DFT results

Within r2SCAN+rVV10, the reaction P(SiH3)3(g) → P(SiH3)2* + SiH3* (dissociative adsorption; P(SiH3)2 goes to the Si adatom and SiH3 to the Si rest atom) at an adatom and the nearest rest atom (bare Si and bare Si) on clean Si(111) 2×2 surface with Si adatoms (1.54 nm² cell) is found to have a ΔE_ZPE of the TS with respect to the separated reactants of 0.02 eV and a ΔZPE of reaction (separated reactants → product) of 0.02 eV.

Within r2SCAN+rVV10, the reaction Si-O + HBr → Si-Br + H-O of one molecule with one Si-O bond in amorphous Si4O5N2 (at one 1.64 Å bond picked as typical, with the attacked Si bonded to 3 O and 1 N, and the leaving O to 2 Si at an angle of 117° to the bond) (remark: a learned potential made the glass; rough, as the saddle's unstable mode wasn't resolved) is found to have a zero-point vibrational energy (ZPVE) correction to the saddle-point energy relative to the free molecule and the gas-free glass of 0.08 eV.

The reaction Si-O + H2 → Si-H + H-O of one molecule with one Si-O bond in La2Si2O7 glass (at one 1.64 Å bond picked for a low product, with the attacked Si bonded to 4 O, and the leaving O to 1 Si and 2 La at angles of 96° and 108° to the bond) was studied in r2SCAN+rVV10 (remark: a learned potential made the glass; other bonds change too; the highest of 3 saddles; a higher saddle may lie on the way), where its zero-point vibrational energy (ZPVE) correction to the saddle-point energy relative to the free molecule and the gas-free glass equals 0.11 eV.

The reaction Si-Si + HCl → Si-Cl + H-Si of one molecule with one Si-Si bond in Si44O66 model of amorphous SiOₓ with x = 1.5 (at one 2.3 Å bond picked for a low transition state, with the attacked Si bonded to 2 O and 2 Si, and the leaving Si to 3 O and 1 Si at angles of 107°, 108° and 116° to the bond) was studied in r2SCAN+rVV10 (remark: the glass is a bond-switching model; other bonds change too), where its zero-point vibrational energy (ZPVE) correction to the saddle-point energy relative to the free molecule and the gas-free glass equals 0.00 eV.

Within r2SCAN+rVV10, the reaction Ta-N + H2 → Ta-H + H-N of one molecule with one Ta-N bond in amorphous Ta3N5 (at one 2.2 Å bond picked for a low transition state and for a low product, with the attacked Ta bonded to 6 N, and the leaving N to 3 Ta at angles of 94° and 172° to the bond) (remark: a learned potential made the glass; the attacked bond doesn't fully break) is found to have a zero-point vibrational energy (ZPVE) correction to the saddle-point energy relative to the free molecule and the gas-free glass of 0.12 eV.

The reaction Zr-O + NH3 → Zr-NH2 + H-O of one molecule with one Zr-O bond in Zr2Al2O7 glass (at one 2.02 Å bond picked as typical, with the attacked Zr bonded to 7 O, and the leaving O to 1 Al and 2 Zr at angles of 106° and 121° to the bond) was studied in r2SCAN+rVV10 (remark: a learned potential made the glass; other bonds change too; the attacked bond doesn't fully break; includes a lasting rearrangement of the glass), where its zero-point vibrational energy (ZPVE) correction to the saddle-point energy relative to the free molecule and the gas-free glass equals -0.01 eV and its ZPE correction to ΔE_rxn (relative to the separated gas molecule and glass) equals 0.09 eV.

The reaction Sn-O + NH3 → Sn-NH2 + H-O of one molecule with one Sn-O bond in ZnSnO3 glass (at one 1.96 Å bond picked for a low transition state, with the attacked Sn bonded to 5 O, and the leaving O to 1 Sn and 2 Zn at angles of 110° and 112° to the bond) was studied in r2SCAN+rVV10 (remark: a learned potential made the glass; other bonds change too; rough, as the saddle's unstable mode wasn't resolved; the attacked bond doesn't fully break; includes a lasting rearrangement of the glass; a higher saddle may lie on the way), where its zero-point vibrational energy (ZPVE) correction to the saddle-point energy relative to the free molecule and the gas-free glass equals 0.08 eV.

The reaction O-H* + WF6 → O-WF5* + HF (first ligand exchange) on hydroxyl-terminated β-Ga2O3(010), 5.8 terminal OH and 5.8 bridging OH per nm² (1.37 nm² cell) was studied in r2SCAN+rVV10, where its ΔE_ZPE of the TS with respect to the separated reactants equals -0.06 eV and its change in zero-point energy from the separated reactants to the separated products equals -0.07 eV.

Within r2SCAN+rVV10, the reaction B-O + H2S → B-SH + H-O of one molecule with one B-O bond in borophosphosilicate glass (BPSG) with 3 B and 2 P atoms per 14 Si atoms (Si28B6P4O75 cell) (at one 1.36 Å bond picked as typical, with the attacked B bonded to 3 O, and the leaving O to 1 B and 1 Si at an angle of 137° to the bond) (remark: the glass is a bond-switching model; the attacked bond doesn't fully break) is found to have a zero-point vibrational energy (ZPVE) correction to the saddle-point energy relative to the free molecule and the gas-free glass of 0.00 eV and a ZPE correction to ΔE_rxn (relative to the separated gas molecule and glass) of 0.14 eV.

The ligand transfer F* + AlCl(CH3)2 → CH3* + AlFCl(CH3), which hands CH3 to a top Ti atom (originally bonded to 4 O and 2 F) on fluorinated anatase TiO2(101) at an F density of 10.3 per nm² (1.16 nm² cell) was studied in r2SCAN+rVV10, where its ZPVE correction to the saddle-point energy relative to isolated reactants equals 0.08 eV and its ΔE_ZPE for the reaction, from isolated reactants to isolated products equals -0.01 eV.